Computed values

Crystal & Space group & Case & Functional & Remark & Result \\
\hline
Al2Se3S2 & Cm & -1% uniaxial strain along [010] & r²SCAN+D3(BJ) & doubtful & hole effective mass (harmonic mean over directions) 2.343 m₀ \\
InAsO4 (indium arsenate) & P21/c & - & DFT (PBEsol) & doubtful: two programs disagree under PBEsol & hole effective mass (harmonic mean over directions) 1.627 m₀ \\
Al6 Si5 & R-3c & - & r²SCAN+D3(BJ) & - & hole effective mass (harmonic mean over directions) 0.363 m₀ \\
Na2ZnSiS4 & Pc & on the lattice of Ag2ZnSiS4 & DFT (r2SCAN) & doubtful & hole effective mass (harmonic mean over directions) 2.745 m₀ \\
In1 S3 Sn1 & C2/m & at the lattice parameters of InGeS3 & r²SCAN+D3(BJ) & - & hole effective mass (harmonic mean over directions) 0.655 m₀ \\
YAgO2 & P63/mmc & - & r²SCAN-L & doubtful & hole effective mass (harmonic mean over directions) 1.749 m₀ \\
Cs3 F6 Y1 & Fm-3m & - & mTASK & doubtful & hole effective mass (harmonic mean over directions) 1.419 m₀ \\
C22H18B2 & P21/c & at 8 GPa & non-SCC DFTB+LJ (tight binding) & doubtful & hole effective mass (harmonic mean over directions) 6.195 m₀ \\
Pd3 S8 Ta2 & P-3m1 & - & r²SCAN+D3(BJ) & doubtful & hole effective mass (harmonic mean over directions) 1.756 m₀ \\
C7H8N4S & P21 & - & rVV10 & doubtful: the cell isn't fully relaxed & hole effective mass (harmonic mean over directions) 3.696 m₀ \\
Be2 F3 I1 & Cm & - & r²SCAN+D3(BJ) & doubtful & hole effective mass (harmonic mean over directions) 2.004 m₀ \\
C16H24Br4CuN2 & C2 & at the lattice parameters of C16H24Cl4CuN2 & N12 & doubtful & hole effective mass (harmonic mean over directions) 5.091 m₀ \\
Hg2 S6 Sn1 Zn3 & P1 & - & AM05 & doubtful & hole effective mass (harmonic mean over directions) 1.357 m₀ \\
Ni1 O6 Sr2 U1 & Fm-3m & - & TASK & doubtful & hole effective mass (harmonic mean over directions) 2.479 m₀ \\
Cl4 Cu4 I2 K1 Rb1 & Pm & (100) biaxial strain, ε = +4.5% & DFT (r2SCAN) & doubtful & hole effective mass (harmonic mean over directions) 5.044 m₀ \\
C8H20AuF6N4P & C2/m & - & r²SCAN+D3(BJ) & doubtful & hole effective mass (harmonic mean over directions) 3.745 m₀ \\
Ga2 O5 Si1 & Pnma & - & DFT (PBEsol) & - & hole effective mass (harmonic mean over directions) 2.990 m₀ \\
Sn3S4Se2 & - & sheet, +0.75% biaxial strain in its plane & DFT (r2SCAN) & - & hole effective mass (harmonic mean over directions) 0.432 m₀; elastic strain energy 1.211 meV atom⁻¹; mean normal membrane stress (tension positive) 0.676 N/m \\
Cd3 Se1 Te4 Zn2 & Cm & pressure: 3 GPa & vdW-DF & - & hole effective mass (harmonic mean over directions) 0.200 m₀ \\
As2 Cd1 K2 Zn1 & P-4m2 & - & M11-L & - & hole effective mass (harmonic mean over directions) 0.648 m₀ \\
Ba2 H1 P1 & P4/nmm & - & DFT (r2SCAN) & - & hole effective mass (harmonic mean over directions) 0.498 m₀; polycrystalline shear modulus in the Voigt-Reuss-Hill approximation 12.70 GPa; VRH Young's modulus 34.19 GPa; elastic stiffness constant C11 46.79 GPa; elastic stiffness constant C12 41.59 GPa \\
MgCd3S4 & R3m & - & vdW-DF-C09 & - & hole effective mass (harmonic mean over directions) 0.388 m₀ \\
Cd6 Mg1 S8 Zn1 & P-42m & - & GLLB-SC & - & hole effective mass (harmonic mean over directions) 0.467 m₀ \\
Ca2 Hf2 O3 S3 & Fmm2 & - & GAM & doubtful & hole effective mass (harmonic mean over directions) 0.822 m₀ \\